crystal  symmetry  case  theory  remark  result
HfTiPt2Se8  C2  -  rVV10  -  lattice constant a 12.21 Å; lattice constant b 7.202 Å; lattice constant c 6.470 Å; density 7.291 g/cm³; mean distance to the nearest neighbour 2.559 Å; β of the conventional cell 92.24 °
VSe2  P63/mmc  -  r2SCAN+D3(BJ)  -  density of states within about 0.4 eV of the Fermi level 0.473 states/eV per atom; spin polarisation near the Fermi level 46.71 %; largest spin moment on one atom 1.244 μB
Zr5In3  Fmmm  (1 1 0) facet, 5.1 Å thick  r2SCAN+rVV10  doubtful: it includes the strain energy of another functional's geometry  surface energy 1.58 J/m²
LaCo4B4  P42/n  -  r2SCAN  -  formation energy -0.37 eV per atom